Crystal, Space group, System, Functional, Remark, Electron effective mass [m0]
Cs₂HfCl₄Br₂, #12, -, GGA-PBEsol, doubtful, 1.86
Rb3RhH6, Fm-3m, at 3 GPa, r²SCAN, -, 0.56